Calculated properties

PtNiSi2 (platinum nickel silicide) (Pmc2_1, no. 26); GGA-PBEsol; electron-phonon coupling constant λ: 0.257; electrons' mean free path at 300 K: 10.75 nm
Hf-Mo-Pt compound Hf2MoPt (Fm-3m, no. 225); GGA-PBEsol; electron-phonon coupling constant λ: 0.137; electrons' mean free path at 300 K: 18.95 nm
La-In compound LaIn (Imma, no. 74); r²SCAN; electron-phonon coupling constant λ: 0.307; electrons' mean free path at 300 K: 8.951 nm
Sr-Ca-Au-Ag compound SrCaAuAg (F-43m, no. 216); r²SCAN; electron-phonon coupling constant λ: 0.429; electrons' mean free path at 300 K: 7.394 nm
Rh2ZnAl (Fm-3m); GGA-PBEsol; electron-phonon coupling constant λ: 0.101; electrons' mean free path at 300 K: 36.31 nm
Ta-Nb-W-Mo compound Ta3NbW2Mo2 (Pmm2, no. 25); r²SCAN; electron-phonon coupling constant λ: 0.299; electrons' mean free path at 300 K: 13.60 nm
PdIn (Pm-3m); r²SCAN; electron-phonon coupling constant λ: 0.485; electrons' mean free path at 300 K: 9.792 nm
Y2AlSi2 (Immm); GGA-PBEsol; electron-phonon coupling constant λ: 0.367; electrons' mean free path at 300 K: 7.304 nm
ZrPtAg2 (Cmcm), on the lattice of ZrPtPd2; GGA-PBEsol; electron-phonon coupling constant λ: 0.559; electrons' mean free path at 300 K: 4.076 nm
W-Ir-Ni compound W2IrNi (Pmm2, no. 25); r²SCAN; electron-phonon coupling constant λ: 0.393; electrons' mean free path at 300 K: 6.019 nm
VMoN (Imma); r²SCAN; electron-phonon coupling constant λ: 0.472; electrons' mean free path at 300 K: 4.589 nm
Zr-Rh compound ZrRh (Pnma, no. 62); r²SCAN; electron-phonon coupling constant λ: 0.260; electrons' mean free path at 300 K: 7.872 nm
TaW2MoAs4 (tantalum tungsten molybdenum arsenide) (Pmm2, no. 25), keeping the TaW2MoP4 lattice; GGA-PBEsol; electron-phonon coupling constant λ: 0.272; electrons' mean free path at 300 K: 8.556 nm
Sr2TiAlO6 (strontium titanium aluminum oxide) (Fm-3m, no. 225), keeping the Sr2ZrAlO6 lattice; GGA-PBEsol; electron-phonon coupling constant λ: 0.200; electrons' mean free path at 300 K: 4.900 nm
NiCuAs (nickel copper arsenide) (F-43m, no. 216); r²SCAN (remark: doubtful); electron-phonon coupling constant λ: 0.998; electrons' mean free path at 300 K: 2.926 nm
LiAu2Si (Fm-3m); r²SCAN (remark: doubtful: two programs disagree under PBEsol); electron-phonon coupling constant λ: 1.541